DFT results

| Crystal | Space group | System | Method | Remark | Result |
|---|---|---|---|---|---|
| SiCl4 adsorbed on Si-terminated PtSi(011) (axes b < a < c) precovered with 3.8 CH2CHCH2 per nm² | - | 1.58 nm² cell | rev-vdW-DF2 | - | sum of net atomic Bader charges over the adsorbate -0.02 e; adsorbate-induced work function change 0.00 eV; highest harmonic vibrational frequency of the adsorbate 588 cm-1 |
| hydroxylated hexagonal La₂O₃(0001) with 10.0 × 10¹⁴ OH per cm² | - | band of the bend of OH bonded to Hf and La (mixed with the bend of OH bonded to three La; one mode per cell) at the reacting site after the step O-H* + O-HfCl3* → (O)2HfCl2* + HCl (earlier: HfCl4 binds at O-H and loses Cl as HCl), A_cell = 1.2 nm² | PBEsol | such values missed their lab check in r2SCAN+rVV10; one of several forms of this termination; the product may have lower forms | band position (harmonic approximation) 684 cm-1 |
| interstitial H near the interface of pseudomorphic Si on Si0.75Ge0.25(001) | - | 4.1 Å deep in Si₀.₇₅Ge₀.₂₅ from interface 1, bonded to 2 Si in the +1 charge state and to 1 Si in the -1 state | TASK | one site in one model; a metastable level in HSE06; the same calculation in HSE06 missed its lab check | thermodynamic charge-state transition energy (+1/0) from the valence band top of Si₀.₇₅Ge₀.₂₅ 0.54 eV; thermodynamic charge-state transition energy (0/-1) from the valence band top of Si₀.₇₅Ge₀.₂₅ 0.26 eV |
| H_i in the interfacial region of HfO₂ on Si(001) | - | 0.1 Å into the amorphous HfO2 from interface 2, the lower (001) face of Si against HfO2, bonded to 2 Si at charge +1, bonded to 1 Si at charge -1 | HSE06 | one site in one model; this method missed its lab check | +1/-1 trap level above the silicon valence band edge 0.43 eV; energy from the +1/-1 defect level up to the conduction band minimum of silicon 0.70 eV; (+1/-1) charge transition level above the a-HfO₂ VBM 3.30 eV; trap depth below the conduction band of amorphous HfO₂, +1/-1 transition 2.26 eV |
| AlI₃ on Al/Rh-terminated RhAl(110) with 4.9 preadsorbed I atoms/nm² | - | lateral cell area: 1.01 nm² | r²SCAN+rVV10//rev-vdW-DF2 | the same calculation in rev-vdW-DF2 missed its lab check on clean surfaces; an adsorbed state may be short-lived | binding energy to the surface (negative if bound) -0.62 eV |
| amorphous In-Zn mixed oxide with a molar In-to-Zn ratio of 5:1 | - | O atom (of a hydroxyl; neighbours In at 2.18 Å (which has 6 O), In at 2.29 Å (6 O), In at 2.56 Å (6 O); H at 0.975 Å; 0.97 Å from the defect) at interstitial H (charge +1; as a hydroxyl; nearest metals Zn at 2.5 Å, In at 2.6 Å, In at 2.7 Å, In at 2.9 Å and In at 3.1 Å) | r2SCAN | not checked against measurements; a learned potential made the glass; without the cell's charged background, about 0.2 eV higher per unit of positive charge; with the core hole its sign may differ | initial-state O 1s core-level binding energy shift relative to the O average in the defect-free film 0.42 eV; initial-state ΔBE(O 1s) vs. the same atom without the defect 0.60 eV |
| bixbyite (Ia-3) Y₂O₃ with a hydroxylated (111) face carrying bridging OH at an areal density of 3.1 nm⁻² | - | O atom (in C2F3O2; bonded to C, and to 2 Y of the surface) of the adsorbed product of the step OH* + CF3COOH → O2CCF3* + H2O, areal coverage of 0.52 per square nanometer | r²SCAN ΔSCF on r²SCAN+rVV10 geometries | not checked against measurements; the product may have lower forms | O 1s XPS chemical shift referenced to the O atom bonded to C in the free CF₃COOH molecule -2.83 eV; initial-state contribution to the O 1s core-level shift relative to O bonded to C in gas-phase CF₃COOH -0.95 eV; final-state component ΔE_final of the O 1s shift from O bonded to C in CF₃COOH gas -1.88 eV |
| amorphous phase of In-Ga-Zn-O with 2:3:1 cation stoichiometry | - | Ga atom (with a share of the trapped electrons; neighbours O at 1.87, 1.87 and 1.88 Å; nearest metal Ga at 2.44 Å; 1.56 Å from the defect) at an O vacancy (charge 0; the missing O was bonded to 2 Ga and 1 Zn; nearest metals Ga at 1.6 Å, Ga at 1.7 Å, Zn at 2.7 Å, Ga at 3.4 Å and Zn at 3.5 Å) | r2SCAN | such values missed their lab check; a learned potential made the glass | nuclear quadrupole coupling constant C_Q of ⁷¹Ga -18.8 MHz; quadrupole asymmetry parameter η 0.58 |
| amorphous Ga-Zn mixed oxide with a molar Ga-to-Zn ratio of 1:2 | - | Zn atom (bonded to 4 O; 3.91 Å from the defect) at an O vacancy (charge 0; the missing O was bonded to 1 Ga and 3 Zn; nearest metals Zn at 1.4 Å, Ga at 1.7 Å, Zn at 1.9 Å, Zn at 2.4 Å and Zn at 3.4 Å) | LAK on r²SCAN geometries | such values missed their lab check; a learned potential made the glass | C_Q(⁶⁷Zn) 23.5 MHz |
| amorphous SiO2 with 4.1 OH per nm² | - | band of the Si-O stretch of OH bonded to Si (mixed with the motion of the slab's own bonds; the lower in wavenumber of 2 such; one mode per cell) at the reacting site after the step O-H* + O-HfI3* → (O)2HfI2* + HI (earlier: HfI4 binds at O-H and loses I as HI), 1.5 nm² cell | r²SCAN+rVV10 | one small patch, and a learned potential made the glass; the product may have lower forms | average length of the stretching bonds 1.622 angstrom; Cartesian interatomic force constant along the bond 27.6 eV/Å²; weight of the assigned motion in the band 63 % |
| Te-doped diamond (Fd-3m) with [Te] = 5.5×10²¹ cm⁻³ (3.12 at.% on C sites) | - | without spin-orbit coupling, r2SCAN cell size and shape kept as before doping, periodically spaced neutral dopants, local point group 3m | r2SCAN | not checked against measurements; another form is close in energy, and other methods may prefer it; its carriers are neither clearly free nor bound | energy of the lowest VBM-derived level in the doped crystal relative to the undoped VBM 0.082 eV; spectral weight carried by the lowest component of the split valence band maximum 55 %; energy of the second-lowest VBM-derived level in the doped crystal relative to the undoped VBM 0.185 eV; spectral weight of the second-lowest sublevel of the split valence band edge 28 % |
| alpha-Al2O3 | R-3c | Cl on O's site next to Zr on Al's site, charge 0, spin 1, about C1 symmetry, nucleus: Al with 6 O at 1.85 to 2.01 Å, 3.47 Å from the atom with the most spin | HSE06 | the ground state is unsure; the isotropic part lacks core polarization | smallest-magnitude principal value of the ²⁷Al hyperfine tensor 10.6 MHz; intermediate-magnitude principal value of the ²⁷Al hyperfine tensor 10.8 MHz; principal ²⁷Al hyperfine coupling of largest magnitude 13.0 MHz |
| amorphous phase of In-Ga-Zn-O with 2:1:3 cation stoichiometry | - | Zn atom (bonded to 4 O; 3.99 Å from the defect) at an O vacancy holding one H (charge -1; as H on metal; the missing O was bonded to 2 In, 1 Ga and 1 Zn; nearest metals In at 2.0 Å, In at 2.2 Å, Zn at 2.5 Å, Ga at 3.0 Å and Zn at 3.1 Å) | r2SCAN | such values missed their lab check; a learned potential made the glass; metals trap two of the electrons, and in HSE06 such forms are almost never as stable as charge +1 | C_Q(⁶⁷Zn) -15.0 MHz; quadrupole asymmetry parameter η 0.13 |
| the reaction Si2H6* → SiH3SiH2* + H* on Rh(111) precovered with 2.5 Me-amd per nm² | - | 1.57 nm² cell, Me-amd: N,N'-dimethylacetamidinate | harmonic transition-state theory on RPBE//rev-vdW-DF2 | the saddle has no imaginary mode on a rigid slab; the saddle is mainly another motion than the bond's breaking; further bonds break past the saddle | log10 of the reactive uptake coefficient at 300 °C, excluding site blocking by the layer -12.0 |
| magnesium- and hafnium-codoped wurtzite GaN, with 16.7% and 16.7% of cation sites occupied, respectively | - | (0001) thin film, +2% epitaxial strain, one Ga₃₂Mg₈Hf₈N₄₈ SQS supercell, lowest unconstrained path found for ferroelectric switching of 48 f.u. | r²SCAN+rVV10 | - | volume per cation site at the transition state 24.86 Å3; (c/a)_TS 1.535; calculated electronic band gap (at the transition state) 1.9 eV |
| ScN | Fm3̄m | [100] tensile deformation with full transverse and shear relaxation | r2SCAN | past the first instability in r2SCAN | d_min(Sc–N) at peak stress (neighbor pairs of the unstrained lattice) 2.19 angstrom; d_max(Sc–N) at peak stress over pairs that are neighbors at zero strain 2.70 angstrom |
| amorphous In-Zn oxide (In:Zn = 1:5) | - | O atom (bonded to 3 In and 1 Zn; to 2 In and 2 Zn without the defect; 2.19 Å from the defect) at interstitial H (charge -1; as a hydroxyl; nearest metals Zn at 2.4 Å, Zn at 2.4 Å, Zn at 2.6 Å, Zn at 2.8 Å and In at 2.9 Å) | r2SCAN | such values missed their lab check; a learned potential made the glass; it may ionize in a larger cell; metals trap two of the electrons, and in HSE06 such forms are almost never as stable as charge +1 | NQCC C_Q for ¹⁷O 2.19 MHz; quadrupole asymmetry parameter η 0.82 |
| amorphous In-Ga mixed oxide with a molar In-to-Ga ratio of 2:1 | - | O atom (bonded to 3 In; 2.89 Å from the defect) at interstitial H (charge -1; as H on metal; nearest metals In at 1.7 Å, In at 2.7 Å, In at 2.9 Å, In at 3.3 Å and In at 3.4 Å) | LAK on r²SCAN geometries | such values missed their lab check; a learned potential made the glass; usually not the lowest form at this charge; includes a lasting rearrangement of the glass | NQCC C_Q for ¹⁷O 4.07 MHz |
| Co substituting for Al at the Σ7 (321)[-111] symmetric tilt grain boundary in CsCl-type NiAl | - | 3.26 solute atoms per nm² | r²SCAN + Landauer transport | this method missed its lab check on pure metals' clean boundaries; the functionals differ widely on the added resistance; what a magnetic solute adds depends strongly on the functional; may not be converged | impurity-induced excess boundary resistance (resistance × area) 0.059 fΩ m²; area-specific resistance 0.798 fΩ m²; average probability of electron reflection 45.5 %; G/A (Landauer) 0.5702 ×10¹⁵ S/m² |
| CH₃CH₂CH₂CH₂* → CH₃CH₂CH₂CH* + H* on Si-terminated TiSi(210) (b < c < a) | - | - | harmonic transition-state theory on RPBE//rev-vdW-DF2 | the barrier may be too low, as DFT didn't follow the whole path | log10 of the forward rate coefficient in s⁻¹ at 200 °C 5.1; log10 of the forward rate coefficient in s⁻¹ at 300 °C 6.4; log10 of the forward rate coefficient in s⁻¹ at 400 °C 7.4; log10 kb (s⁻¹ per site, unit coverages) at 300 °C 5.7 |
| clean Ru(0001) surface | - | surface Ru atom (bonded to 9 Ru, and to 2 C and Hf of the adsorbate; 0.1 Å above the adsorbate-free surface's top heavy atom) beside intact adsorbed HfCp2Me2, areal coverage of 0.99 per square nanometer | r²SCAN ΔSCF on r²SCAN+rVV10 geometries | its lab check passed, but had no case like this; partly dissociated, with a bond stretched by over 18% | Ru 3d5/2 binding energy (referenced to the Fermi level, calibrated to one measured line) 279.73 eV; Ru 3d5/2 BE shift from the substrate signal -0.27 eV; initial-state contribution to the Ru 3d5/2 core-level shift relative to the substrate peak -0.22 eV; final-state term of ΔEB(Ru 3d5/2) relative to the substrate peak -0.05 eV |
| rutile TiO₂ | - | iron-on-titanium substitution | r2SCAN | - | QTAIM charge of the Fe atom with the defect in the +3 charge state 1.97 e; QTAIM charge of the Fe atom with the defect in the +1 charge state 2.01 e; QTAIM charge of the Fe atom with the defect in the 0 charge state 1.98 e; QTAIM charge of the Fe atom with the defect in the -1 charge state 1.92 e; QTAIM charge of the Fe atom with the defect in the -2 charge state 1.62 e |
| second transition state for cleavage of the Y–O bond in the Y₂O₃ cluster model Y(OH)F(H₂O)-OY(OH)₂(H₂O) by HF₂⁻ in water | - | 3 further explicit waters, etchant at 1 mol/L, a path on which the metal first binds the new group; at this point: Y-F forms | B3LYP-D4/C-PCM | - | entering group–reaction centre–leaving group angle 71 degrees |
| GaAl₃P₄ | P4̄3m | interstitial cobalt atom, chemically ordered alloy | DD-RSH-CAM | a lower state may be missing; this method missed its lab check on levels | zero-phonon line for electron capture in charge state +2 1.67 eV; lattice reorganization energy λ (e⁻ capture, initial q = +2) 0.49 eV; luminescence peak if a centre of charge +2 captures an electron radiatively 1.19 eV; emission FWHM at 300 K for electron capture in charge state +2 0.38 eV |
| WC | P6̄m2 | suspended (101̄0)-oriented film, 3.03 nm in thickness,, thickness: 24 atomic layers, surfaces: nonequivalent, top termination: C | PBEsol on rescaled r²SCAN geometries | this method missed its lab check on elements' work functions | average work function of the top and bottom surfaces 5.39 eV |
| amorphous phase of In-Ga-Zn-O with 3:1:1 cation stoichiometry | - | In atom (bonded to 6 O; 3.36 Å from the defect) at an O vacancy holding two H (charge +2; as one H on metal and a hydroxyl; the missing O was bonded to 1 In and 2 Ga; nearest metals Ga at 1.9 Å, Ga at 2.2 Å, In at 2.8 Å, In at 3.4 Å and In at 3.5 Å) | r2SCAN | such values missed their lab check, which had only other elements; a learned potential made the glass | C_Q(¹¹⁵In) 156 MHz; quadrupole asymmetry parameter η 0.74 |
| Ge(100)-(2×1), with one Cl on each dimer atom | - | one impact of a neutral 25 eV Ar atom, incident along the normal, aimed at a point 0.1 Å from the highest atom, which is Cl, on a line that passes 0.10 Å from Cl 2.0 Å above the top and 0.69 Å from Ge at the top, slab at 0 K | r²SCAN+rVV10 on r²SCAN geometries | not checked against measurements; not converged with the k-mesh; one trajectory, not a mean | net impact-induced energy change after slab relaxation, counting departed species at rest and taking the unimpacted slab plus free projectile as zero 3.95 eV |
| one Au adatom on a single-layer h-BN sheet | - | - | HSE06//r²SCAN+rVV10 | the same calculation in r2SCAN+rVV10 missed its lab check on barriers | ΔE_hop, easy direction 0.016 eV |
| P42/nmc-phase Hf₀.₅Zr₀.₅O₂ whose cation sites are 6.25% Y and whose anion sites are 3.12% H | - | σ = 0, single SQS configuration, Hf₁₅Zr₁₅Y₂O₆₂H₂ | r2SCAN | not checked against measurements; the tetragonal cell has distorted in this method | shortest lattice parameter of the pseudocubic cell 5.097 angstrom; second-longest pseudocubic lattice parameter 5.101 angstrom; largest of the three pseudocubic cell lengths 5.218 angstrom |
| the gas-phase protolysis MoO2I2 + H2O2 → MoO2(OOH)I + HI | - | - | PW6B95-D3(BJ)//ωB97X-D3(BJ) | the same calculation in ωB97M-V missed its lab check on transition metals' reaction enthalpies | enthalpy change from reactants to products at 298 K 21.8 kJ mol⁻¹ |
| clean, dimerized Si₀.₅Ge₀.₅(100) with p(2x2) dimer buckling | - | F atom (bonded to Si of the surface) of reacted SiF4 (split into F3Si (on Ge) and F (on Si)), areal coverage of 0.82 per square nanometer | r²SCAN+rVV10 | one random arrangement of the alloy; other products may be lower | adsorbate–surface F–Si bond length 1.61 angstrom; height z (z = 0 at the top heavy atom of the adsorbate-free surface) 1.1 angstrom |
| tetragonal (P42/nmc) Hf₀.₅Zr₀.₅O₂ doped with 12.5 at.% Ti (cation basis) | - | epitaxially strained to the (111) plane of the polar phase at -2% biaxial strain, in its own lowest-energy orientation, single Hf₁₄Zr₁₄Ti₄O₆₄ SQS | r²SCAN+rVV10 | this method missed its lab check; the tetragonal cell is distorted, and is tetragonal only on average | energy relative to the polar o-phase (Pca2_1) film 2.4 meV per formula unit |